Computed values

Q: What does HSE06 give for the sodium mercury oxide Na₂HgO₂ (Fddd, no. 70)?
A: The calculated smallest valence-to-conduction band separation at the same k-point is 4.07 eV.

Q: What does HSE06 give for dipotassium trisulfide (Cmc2₁, no. 36)?
A: The calculated smallest valence-to-conduction band separation at the same k-point is 2.42 eV.

Task: estimate the HSE06 result for cadmium metaborate (P2₁/c, no. 14).
Answer: calculated smallest valence-to-conduction band separation at the same k-point 5.16 eV

Q: What does r2SCAN give for Si₃P₂H₆ (I2₁3, no. 199)?
A: The calculated smallest valence-to-conduction band separation at the same k-point is 4.41 eV.

Task: estimate the HSE06 result for the lutetium indium telluride LuInTe₂ (R3̄m, no. 166).
Answer: calculated smallest valence-to-conduction band separation at the same k-point 1.43 eV

Task: estimate the HSE06 result for copper monobromide (Fddd, no. 70).
Answer: calculated smallest valence-to-conduction band separation at the same k-point 2.32 eV
In the lab, CuBr (cubic, F-43m) shows a band gap of 2.94 eV (293 K).

Task: estimate the r²SCAN+rVV10 result for the cesium thorium uranium selenide Cs₂ThUSe₆ (Fm3̄m, no. 225).
Answer: calculated smallest valence-to-conduction band separation at the same k-point 0.39 eV

Task: estimate the r²SCAN+rVV10 result for CsBC2N4 (I-42d).
Answer: calculated smallest valence-to-conduction band separation at the same k-point 3.59 eV